DFT results

clean tungsten (110) surface, reaction Hf(OtBu)4 → Hf(OtBu)3* + OtBu* (Hf(OtBu)4 = tetrakis(tert-butoxo)hafnium) at a full inhibitor layer of acetylacetone (enol) (bound by Hacac → C5H7O2* + ½ H2; 2.7 per nm²), 1.48 nm² supercell, gas pressure 10 Pa; transition-state theory on optB88-vdW//r2SCAN+rVV10 (remark: not checked against measurements; from a constrained structure, not a true saddle; the inhibitors move aside, over an unknown barrier; with estimated vibrations); common logarithm of the forward reaction rate coefficient (per second, from the adsorbed state) at 250 °C: -33.8
amorphous mixed oxide of indium, gallium and zinc in the atomic proportions 1:1:2, Ga atom (neighbours O at 1.81, 1.82 and 1.85 Å; nearest metal Zn at 3.08 Å; 2.2 Å from the defect) at an O vacancy (charge +1; the missing O was bonded to 2 Ga and 1 Zn; nearest metals Ga at 1.7 Å, Ga at 2.2 Å, Ga at 3.1 Å, Zn at 3.3 Å and Zn at 3.4 Å); LAK on r2SCAN geometries (remark: a learned potential made the glass; this form is never the stable one in HSE06); s contribution to the local spin moment in the PAW sphere: 0.032 electrons; p contribution to the atom's net spin in its projector augmented-wave (PAW) sphere: 0.050 electrons; d component of the site-projected spin magnetisation (PAW sphere): 0.010 electrons
adsorbed H2 + adsorbed F → adsorbed HF + adsorbed H over Mo(110); r2SCAN+rVV10//rev-vdW-DF2 (remark: not checked against measurements); reaction energy at infinite separation of the adsorbed species: 0.75 eV
H interstitial at the (011) twin boundary of C54-type TiSi2, most stable site, one solute atom per 1.13 nm², with a the shortest axis and c the longest; r2SCAN; minimum H-Ti distance from the solute: 1.83 angstrom; minimum H-Si distance from the solute: 1.92 angstrom; Bader charge of the hydrogen solute: -0.53 e; site volume of the H solute from Voronoi tessellation: 9.3 Å³
oxygen vacancy (V_O) in amorphous indium gallium zinc oxide with In:Ga:Zn = 1:4:1, model 2 (174 atoms/cell); r2SCAN (remark: a learned potential made the glass; not checked against measurements); average site energy over all O sites, referenced to the lowest-energy configuration found, q = +2, local relaxation only: 1.40 eV; standard deviation of the energy over all O sites at charge +2, each only locally relaxed: 0.74 eV
[CeF7]³⁻(aq), capped octahedral, singlet; ωB97M-V/SMD//B3LYP-D4 with no outer waters; highest occupied molecular orbital (HOMO) energy: -10.908 eV; E(LUMO) (may correspond to a diffuse state): -0.117 eV; solvation energy from a continuum solvent model: -1766.2 kJ mol⁻¹; dipole moment in the center-of-mass frame: 0.83 D
bare, unpassivated NiSi(010) (space group No. 62, Pnma setting, b shortest), surface Si atom (bonded to 4 Ni and Si, and to C of the adsorbate; 0.2 Å above the adsorbate-free surface's top heavy atom) beside reacted ZnMe2 (split into CH3Zn (on Ni and Si) and CH3 (on Si)), adsorbed at a surface density of 0.89 × 10¹⁴ per cm²; r2SCAN ΔSCF on r2SCAN+rVV10 geometries (remark: its lab check passed, but had no case like this; the thin slab distorts; the surface is metastable, as it has a lower form; other products may be lower); BE(Si 2p3/2) relative to the Fermi edge with single-line experimental calibration: 99.35 eV; XPS chemical shift of Si 2p3/2 from the substrate component: -0.21 eV; initial-state contribution to the Si 2p3/2 core-level shift relative to the substrate peak: -0.33 eV; Si 2p3/2 core-level shift from the substrate line (final-state part only): 0.12 eV
yttrium platinum silicide YPt2Si2 (space group I4/mmm), r2SCAN-optimized geometry; LAK; average Fermi velocity: 6.21 ×10⁵ m/s